Computed values

Cs2VF5 (space group No. 123) by DFT (r2SCAN) → crystallographic density Dx 3.87 g cm⁻³, signed distance to the hull of all other phases (positive above) -25 meV atom⁻¹
tantalum oxide phosphate(100) surface (space group No. 62) by DFT (r2SCAN) → ionization potential (IP) 9.1 eV
Mg2CdTe3 (space group No. 44), temperature: 300, mass of: Mg, mass: 112.4 by Boltzmann equation in r2SCAN+rVV10, with Mg's mass set to 112.4 → off-diagonal share of the phonon thermal conductivity at 300 K from r2SCAN Boltzmann transport with one atomic species assigned a different mass 1.61 %, four-phonon scattering fraction for heat-carrying modes at 300 K from the Boltzmann transport equation with r2SCAN and an altered atomic mass for one element 24.0 %, Λ50 at 300 K (phonon BTE, r2SCAN, mass of one element changed) 146.9 nm, κL along a at 300 K (BTE, r2SCAN, one element's mass modified) 6.62 W m⁻¹ K⁻¹, phonon thermal conductivity along the b axis at T = 300 K from r²SCAN Boltzmann transport calculations with the mass of one atomic species modified 6.15 W m⁻¹ K⁻¹, κL along c at 300 K (r2SCAN BTE, mass of one atomic species changed) 6.07 W m⁻¹ K⁻¹
AgCuCdSiTe4 (space group No. 82) by strained cells' stresses (r2SCAN) → input longitudinal modulus for the AMSET calculation 74 GPa
In3AlO6 (space group No. 148) by DFT (r2SCAN) → crystallographic density Dx 6.57 g cm⁻³, signed distance to the hull of all other phases (positive above) 25 meV atom⁻¹, E_coh per atom 4.96 eV per atom
Sr3Sc(BO3)3(02-21) surface (space group No. 148) by DFT (r2SCAN) → surface energy γ 1.1 J/m²
La3RhSe2 (space group No. 139) by DFT (r2SCAN) → average volume per atom 28 A^3/atom
ErYAl2O6 (space group Pmc21) by DFT (r2SCAN) → κ_lat along the a axis at 300 K from the phonon Boltzmann equation in r2SCAN 9.41 W m⁻¹ K⁻¹, phonon thermal conductivity along b at 300 K from r²SCAN Boltzmann transport calculations 9.92 W m⁻¹ K⁻¹, lattice contribution to the c-axis thermal conductivity at 300 K from Boltzmann transport theory at the r2SCAN level 8.46 W m⁻¹ K⁻¹, Λ50 at 300 K (phonon BTE, r2SCAN) 94.3 nm, κL (avg., isotopically pure, 300 K, r2SCAN-BTE) 9.32 W m⁻¹ K⁻¹, proportion of heat-carrying phonon scattering due to four-phonon interactions in an r2SCAN BTE calculation at 300 K 3.0 %
HgCd2Te3 (space group Cc) by DFT (r2SCAN) → heat of formation -0.4 eV per atom
Au4InSb3 (space group P-6m2) by r2SCAN+rVV10, for the best-conducting or the mean polarisation → lowest plasmon energy (best-conducting or mean polarization) 11.72 eV
CrTi4N5 (space group I4/mmm) by DFT (r2SCAN) → average volume per atom 9 A^3/atom
Ag2W2O7 (space group P-1) by DD-RSH-CAM with spin-orbit coupling → calculated DD-RSH-CAM direct–fundamental gap difference Eg,dir − Eg 0.11 eV
GdCo4B (space group No. 191) by DFT (r2SCAN) → heat of formation -0.2 eV per atom
GaTiTaO6 (space group No. 102) by r2SCAN with independent particles and HSE06's gap, where absorption reaches 1 per μm (remark: 0.84 eV above the gap) → E(α = 1 μm⁻¹) 4.40 eV
Ti4C3N (space group No. 166) by DFT (r2SCAN) → r2SCAN resistivity of a square wire of width 8 nm at 300 K, including any spin-orbit correction 30.3 μΩ·cm, electron transport relaxation time τtr at 300 K (Drude model, r2SCAN, incl. any SOC correction) 18.1 fs, phonon-limited resistivity at 77 K from the Ziman formula (r2SCAN, including any spin-orbit correction) 0.58 μΩ·cm, plasma frequency (r2SCAN, with any SOC correction) 4.42 eV, phonon-limited TCR at 300 K (r2SCAN, including any SOC correction) 0.522 % per K, maximum-to-minimum directional resistivity ratio from r2SCAN with any spin-orbit coupling correction 1.67
La3SiN4F (space group No. 62) by Meep, on r2SCAN with the gap of HSE06 → extinction ratio of the wire grid at 193 nm 38.3 dB, wire-grid transmittance T at λ = 193 nm 25 %